First-principles data

formula  space group  method  work function [eV]
Cu4S3Te(210) slab  Pmn2_1  r²SCAN  5.75